At the HSE06 on r2SCAN geometries level, a Ga atom (bonded to 5 O; 2.90 Å from the defect) at interstitial H (charge -1; as a hydroxyl; nearest metals Ga at 2.3 Å, Ga at 2.6 Å, In at 2.9 Å, Ga at 2.9 Å and Zn at 3.0 Å) in InGaZnO4 (amorphous, quench rate = 270 K/ps) (remark: such values missed their lab check; a learned potential made the glass; metals trap two of the electrons, and in HSE06 such forms are almost never as stable as charge +1; includes a lasting rearrangement of the glass) shows a ⁷¹Ga quadrupolar coupling constant C_Q of 19.5 MHz.